Crystal  System  Functional  Remark  log10 of the site-normalized forward rate constant in s⁻¹ at unit coverages, 200 °C  log10 of the site-normalized forward rate constant in s⁻¹ at unit coverages, 300 °C  log10 of the site-normalized forward rate constant in s⁻¹ at unit coverages, 400 °C
Ir(CH₂CHCH₂)₃* + O* → Ir(CH₂CHCH₂)₂(CH₂CHCH)* + OH* over Ir(211) at an O precoverage of 7.7 per nm²  1.82 nm² surface supercell  harmonic transition-state theory on optB88-vdW//rev-vdW-DF2  the same calculation in rev-vdW-DF2 missed its lab check on clean surfaces' barriers; a lower path, on which other bonds change too, may exist; may be too fast, as any rise to the separated fragments isn't counted  -3.6  -1.0  0.8